the gas-phase ion-pair formation e⁻ + Si(allyl)(OMe)3 → Si(allyl)(OMe)2⁺ (rearranged) + OCH3⁻ + e⁻ was studied in B2GP-PLYP-D3(BJ)//ωB97X-D3(BJ) (remark: not checked against measurements), where its thermochemical threshold energy at 0 K equals 9.57 eV.
Within HSE06 ΔSCF on r²SCAN geometries, the O atom (of those within 4 Å) whose 1s level changes most at an O vacancy holding one H (charge -1; with two electrons trapped on metals) in In-Ga-Zn oxide (amorphous, 2:1:2 metal atomic ratio) (remark: not checked against measurements; a learned potential made the glass; most sites may ionize in a larger cell; some sites aren't minima in HSE06; some sites include a lasting rearrangement of the glass; most sites are probably less stable than at charge +1) is found to have a scatter (1σ) of the core-level O 1s binding-energy shift (over 10 sites) of 0.56 eV.
acetic acid adsorbed on fluorinated bixbyite Y2O3(111), with 3.1 bridging F per nm² (coverage 0.52 per nm², reacted: split into C2H3O2 (on Y) and H (on O), 1 O-H bond opened) was studied in rev-vdW-DF2//r²SCAN+rVV10 (remark: not checked against measurements; other products may be lower), where its reactive adsorption energy from the gas (negative if exothermic) equals -2.43 eV.
the dissociation of adsorbed Al(CH3)Br into adsorbed Al(CH3) and Br on the Al/Sc-terminated Al3Sc(111) surface was studied in harmonic transition-state theory on r²SCAN+rVV10//rev-vdW-DF2 (remark: the same calculation in rev-vdW-DF2 missed its lab check on barriers), where its log10 of the forward rate constant in s⁻¹ (200 °C) equals 10.6, its log10 of the forward rate constant in s⁻¹ (300 °C) equals 11.0, its log10 of the forward rate constant in s⁻¹ (400 °C) equals 11.2 and its log10 of the backward rate constant in s⁻¹ (300 °C, per site at unit coverages) equals 9.8.
The W_{Ge} defect in cristobalite-like germanium diselenide (space group I-42d) (atoms exchanged with reservoirs of the pure elements) was studied in r²SCAN+rVV10 with HSE06 band edges (remark: not checked against measurements), where its formation energy with Fermi level in mid gap equals 1.30 eV and its most stable charge with Fermi level in mid gap equals 0.00 e.
Within PBE0-D3(BJ)//ωB97X-D3(BJ), gaseous RuH (name: ruthenium monohydride) (remark: not checked against measurements; not a one-electron transition, so may not be a spectrum's first strong band) is found to have a vertical ionization energy of 8.27 eV.
Within one-shot HSE06 on r²SCAN+rVV10 orbitals and geometries, an unsupported (010) nanosheet comprising 6 cationic layers of m-ZrO2 (P21/c) (double-sided HCl adsorption, 2 per side per 27 Å² cell) (remark: not checked against measurements) is found to have a surface energy (mean of both faces, relative to the crystal and free HCl at 0 K) of -0.1 J/m2, an energy relative to the bulk monoclinic (P21/c) phase and free HCl at 0 K of -16.2 meV per cation and an energy change from the bare film (per HCl taken up, negative if favorable) of -1.132 eV.
Within r²SCAN with spin–orbit coupling + Boltzmann transport with a constant mean free path, Au5K (space group P6/mmm) (structure optimized with r2SCAN) (remark: not checked against measurements) is found to have a transverse orbital magnetoresistance Δρ/ρ (averaged over three axes, with field times mean free path at 100 T nm) of 1.9 %, a transverse orbital magnetoresistance Δρ/ρ (averaged over three axes, with field times mean free path at 1000 T nm) of 47 %, a longitudinal orbital magnetoresistance Δρ/ρ (averaged over three axes, with field times mean free path at 100 T nm) of 0.90 % and a longitudinal orbital magnetoresistance Δρ/ρ (averaged over three axes, with field times mean free path at 1000 T nm) of 19 %.
Within transition-state theory on optB88-vdW//r²SCAN+rVV10, the reaction O-H* + MoCl5 → O-MoCl4* + HCl at a full inhibitor layer of 3-hexyne (bound by hexyne + H* → C6H11*; 2.7 per nm²), less one molecule per cell, on a-MoO3 with 4.1 OH/nm² (Mo native oxide model) (1.46 nm² supercell, gas pressure 10 Pa) (remark: not checked against measurements; from a constrained structure, not a true saddle; one patch of a glass that a learned potential made; the constraint may raise the top; the products lie above the transition state; with estimated vibrations) is found to have a Arrhenius activation energy of the reaction from the adsorbed state (400 °C) of 0.50 eV, a log10 of the rate constant of the reaction from the adsorbed state in s⁻¹ (400 °C) of 11.0 and a log10 of the reaction probability per collision (400 °C) of -0.8.
Within HSE06 on r²SCAN+rVV10 geometries, Gd-substituted GaN in the layered hexagonal phase, kept flat, with Gd at 8.33% cation-site occupancy (fully relaxed, single Ga44Gd4N48 SQS) (remark: not checked against measurements; 4f levels left out) is found to have a highest filled level relative to the wurtzite phase's (aligned at the anions) of 0.61 eV and a lowest empty level relative to the wurtzite phase's (aligned at the anions) of -0.06 eV.
An O atom (bonded to 1 In and 3 Ga at 1.90 to 2.50 Å) in amorphous In-Ga oxide (In:Ga = 3:1) (defect-free, quenched sample 2) was studied in LAK on r²SCAN geometries (remark: such values missed their lab check; a learned potential made the glass), where its quadrupole coupling C_Q of ¹⁷O equals 4.28 MHz.
SrTiO3 (perovskite, 8 f.u. cell, 4 Ca in place of Sr) (one quasi-random cell, (001) film clamped to the lattice of SrRuO3, space group Pm, pseudocubic axes a ≤ b) was studied in r²SCAN+rVV10 (remark: not checked against measurements; the perovskite cell's tilts and polarity may come from its cation order; for one orientation of the dopants; the cell is polar, so this may be a frozen ferroelectric's response; omits the quantum motion that keeps real SrTiO3 non-polar; includes local shifts around the defects), where its ionic polarization from formal charges equals 29.7 μC/cm².
Within LDA on r²SCAN+rVV10 geometries, nitrogen substituted on the oxygen site at the 180° domain wall on (100) in ferroelectric Pca2_1 ZrO2 (with the tetragonal pattern reversed and the polar layers in register, charge -1, defect at (0.25, 0.75, 0.25) of the non-polar parent's cell, 3-fold O site, one defect per 51 Å² of wall) (remark: not checked against measurements; uncorrected for its images' field, which can attract the wall) is found to have a size of its energy difference between the two domains of 0.001 eV.
Within ωB97M-V//ωB97X-D3(BJ), the gas-phase reaction VCl4⁻ → VCl3 + Cl⁻ (remark: not checked against measurements; unsure, as CCSD(T) disagrees) is found to have a dissociation energy at 0 K of 3.53 eV.
Within r²SCAN with spin–orbit coupling + Boltzmann transport with a constant mean free path, Pb5Sc6 (space group Ibam) (r²SCAN geometry, c < a < b setting) (remark: the same calculation in r2SCAN missed its lab check; a component's sign depends on the scattering that is assumed) is found to have an ordinary weak-field Hall coefficient at 295 K (negative if electron-like) (field along a) of 19.0 ×10⁻¹⁰ m³/C, an ordinary weak-field Hall coefficient at 295 K (negative if electron-like) (field along b) of 5.31 ×10⁻¹⁰ m³/C, an ordinary weak-field Hall coefficient at 295 K (negative if electron-like) (field along c) of -8.29 ×10⁻¹⁰ m³/C and an ordinary weak-field Hall coefficient at 295 K (negative if electron-like) (averaged over directions) of 5.35 ×10⁻¹⁰ m³/C.
Within r²SCAN+rVV10, a freestanding SnO2 thin film with (110) surfaces and 5 cation layers derived from the orthorhombic α-PbO2-type structure (Pbcn) (hkl relative to a 4.7 Å × 5.7 Å × 5.2 Å cell, unpassivated) (remark: not checked against measurements; the k-mesh can miss a band edge) is found to have an electron affinity (from the bulk band edge, mean of both faces) of 5.82 eV.
substitutional defect Mn_Zr in an unsupported 1T-ZrS2 sheet one monolayer thick was studied in r²SCAN+rVV10 (remark: such values missed their lab check), where its transition level above valence band (+2/0) equals -0.26 eV, its transition level below conduction band (+2/0) equals 1.80 eV and its transition level relative to the vacuum level (+2/0) equals -7.06 eV.
Within r²SCAN ΔSCF on r²SCAN+rVV10 geometries, a surface O atom (bonded to 3 Hf, and to Hf of the adsorbate; 1.2 Å below the adsorbate-free surface's top heavy atom) beside the adsorbed product of the step O-Hf(C5H5)(NMe2)2* + O3 → O-Hf(NMe2)2(C5H5O3)* (earlier: HfCp(NMe2)3 binds at O-H and loses NMe2 as HNMe2) on monoclinic HfO2(-111) hydroxylated to 2.3 bridged and 2.3 terminal OH groups/nm² (surface coverage 0.76 nm⁻²) (remark: its lab check passed, but had no case like this; the product may have lower forms) is found to have a core-level O 1s binding energy (from the vacuum level of the adsorbate-free surface, calibrated to one measured line) of 535.22 eV, a core-level O 1s binding-energy shift (relative to the substrate's own line) of 0.02 eV, an initial-state part of the O 1s shift (relative to the substrate's own line) of 0.03 eV and a final-state (screening) part of the O 1s shift (relative to the substrate's own line) of -0.01 eV.
Ga on Si's site next to a vacancy of Si in diamond cubic Si (space group Fd-3m) (net spin 1 μB at charge 0 and 2 μB at charge -1) was studied in r²SCAN (remark: the spin is unsure; the carrier changes its orbital on the way; such barriers missed their lab check, and real ones can be far lower), where its classical capture barrier from the configuration-coordinate curves (electron capture at charge 0) equals 0.05 eV, its Marcus capture barrier (electron capture at charge 0) equals 0.10 eV and its Marcus capture barrier (hole capture at charge -1) equals 0.25 eV.
Within LDA, a parallel bilayer of InSe sliding from AbbA BccB to AbbA CaaC stacking (at +4% biaxial strain, sites lettered from the bottom, anions in capitals) (remark: not checked against measurements; the LDA lacks long-range dispersion) is found to have an interlayer binding energy of 11.66 meV/Å².
Within scalar-relativistic CCSD(T), a free pair of neutral helium and germanium atoms (lowest electronic state found, relative to the separated-atom limit) (remark: not checked against measurements) is found to have an interaction energy (2.2 Å apart) of 0.123 eV and an interaction energy (2.4 Å apart) of 0.048 eV.
the second intermediate in the aqueous cleavage of the Si-O bond of SiF3-OSiH3 (a cluster model of SiO2) by water (helped by H3PO4) (3 further explicit waters, etchant at 1 mol/L, associative path; at this point: adduct) was studied in B3LYP-D4/C-PCM, where its Si-O distance (bond to the leaving group) equals 1.686 Å.
the reaction Mo((CH3)3CN)2Cl2* + Al* → Mo((CH3)3CN)2Cl* + AlCl* on Mo(110) was studied in rev-vdW-DF2 (remark: this method missed its lab check; the barrier may be far too high, as the path may not begin at the reactant's lowest pose; an earlier saddle may be higher), where its activation barrier from the separately adsorbed reactants equals 0.55 eV.
Within RPBE, the asymmetric 52.2° Σ75 (3 -4 0)/(2 -11 10) grain boundary of CsCl-type RuAl with interstitial oxygen (site ranked 115 of 127 by stability with a machine-learned interatomic potential (1 = most stable), 0.75 solute atoms/nm²) (remark: not checked against measurements) is found to have a segregation energy from its most stable site in bulk RuAl (negative if bound) of 0.38 eV.
Within r²SCAN, rock-salt NbC (space group Fm-3m) (remark: not checked against measurements) is found to have a share of the projected density of states at the Fermi level (Nb s orbitals) of 1 %, a share of the projected density of states at the Fermi level (Nb d orbitals) of 75 %, a share of the projected density of states at the Fermi level (C s orbitals) of 2 % and a share of the projected density of states at the Fermi level (C p orbitals) of 23 %.
A Cl atom (bonded to Ta, and to 2 Ru of the surface; one of 2 alike) of intact adsorbed TaCl5 on clean Ru(0001) (surface coverage 0.99 nm⁻²) was studied in r²SCAN ΔSCF on r²SCAN+rVV10 geometries (remark: not checked against measurements), where its core-level Cl 2p3/2 binding-energy shift (relative to Cl bonded to Ta in gaseous TaCl5, 2.32 Å from its heavy neighbour, after adding the adsorbate-free surface's work function) equals -1.55 eV, its initial-state part of the Cl 2p3/2 shift (relative to Cl bonded to Ta in gaseous TaCl5, 2.32 Å from its heavy neighbour, after adding the adsorbate-free surface's work function) equals 1.06 eV and its final-state (screening) part of the Cl 2p3/2 shift (relative to Cl bonded to Ta in gaseous TaCl5, 2.32 Å from its heavy neighbour, after adding the adsorbate-free surface's work function) equals -2.61 eV.
gaseous WCl5(NHMe)⁺ (doublet, cation of: pentachloro(methylamido)tungsten) was studied in ωB97X-D3(BJ) (remark: the ion is at best metastable), where its largest Cl-W-N angle equals 179 degrees.
the aqueous-phase oxidation of Ge(SiH3)(OH)2-SiH3 (a cluster representing SiGe) at the Ge-Si bond by the ClO⁻ ion (concerted oxidation pathway, an alternative to the lowest one located, 3 additional explicit waters, etchant concentration 1 mol/L) was studied in ωB97M-V/C-PCM//B3LYP-D4 (remark: this method missed its lab check; ωB97M-V's barriers for Ge and SiGe are far above those from measured etch rates), where its Gibbs energy barrier at 25 °C (largest rise from the reactants or any minimum reached first) equals 45.0 kJ/mol.
The reaction O-H* + Mo(PhEt)2 → O-Mo(PhEt)(PhEt·H)* (Mo(PhEt)2 = bis(ethylbenzene)molybdenum) at a full inhibitor layer of (dimethylamino)trimethylsilane (bound by SiMe3(NMe2) + H* → SiC3H9* + C2H7N; 2.7 per nm²), less one molecule per cell, on a-Al2O3 slab with 7.2 surface OH per nm² (1.11 nm² supercell, gas pressure 10 Pa) was studied in transition-state theory on HSE06-D3(BJ)//r²SCAN+rVV10 (remark: not checked against measurements; crowded by its periodic images; one patch of a glass that a learned potential made; the product can fall back, so it assumes a further step that takes 1 s; the slab has a lower form; with estimated vibrations), where its log10 of the net rate per site in s⁻¹, ignoring competing reactions (150 °C) equals -21.6, its log10 of the net rate per site in s⁻¹, ignoring competing reactions (250 °C) equals -20.6 and its log10 of the net rate per site in s⁻¹, ignoring competing reactions (350 °C) equals -19.9.
The reaction N-H* + MoCl5 → N-MoCl4* + HCl at a full inhibitor layer of (dimethylamino)trimethylsilane (bound by SiMe3(NMe2) + H* → SiC3H9* + C2H7N; 2.5 per nm²), less one molecule per cell, on a-Si2N2O with NH2, OH and NH surface densities of 1.7, 3.4 and 3.4 nm⁻² (1.18 nm² supercell, gas pressure 10 Pa) was studied in transition-state theory on rev-vdW-DF2//r²SCAN+rVV10 (remark: not checked against measurements; its edge-sharing tetrahedra may be unusually reactive; one patch of a glass that a learned potential made; the slab has a lower form; with estimated vibrations), where its log10 of the rate constant of the reaction from the adsorbed state in s⁻¹ (400 °C) equals 4.3.
Within harmonic transition-state theory on optB88-vdW//rev-vdW-DF2, dissociation of adsorbed Al(C2H5)2Cl into adsorbed Al(C2H5)2 and an adsorbed Cl atom on Al-terminated γ-TiAl(110) (remark: the same calculation in rev-vdW-DF2 missed its lab check on barriers; a reactant or product has no intact minimum) is found to have a log10 of the forward rate constant in s⁻¹ (200 °C) of 10.1, a log10 of the forward rate constant in s⁻¹ (300 °C) of 10.6, a log10 of the forward rate constant in s⁻¹ (400 °C) of 10.9 and a log10 of the reaction probability per collision from the gas (300 °C) of 0.0.
Within r²SCAN ΔSCF on r²SCAN+rVV10 geometries, an I atom (bonded to 3 Cu of the surface; one of 2 alike) of intact adsorbed SiH2I2 on clean Cu(111) (surface coverage 1.14 nm⁻²) (remark: its lab check passed, but had no case like this; partly dissociated, with a bond stretched by over 18%; at best metastable, as a reacted form is lower) is found to have a core-level I 3d5/2 binding energy (from the Fermi level, calibrated to one measured line) of 619.66 eV.